{"formula": "S_N substitutional at an N dangling-bond site with two Al and one Ga neighbour, near a SiO2/polar-face Al0.25Ga0.75N interface", "case": "1.0 Å into the Al0.25Ga0.75N from interface 2, the N face, (000-1), of Al0.25Ga0.75N against SiO2", "xc": "r²SCAN", "remark": "one site in one model; shallow levels aren't counted", "stable charge across the gap of Al0.25Ga0.75N [e]": 0.00}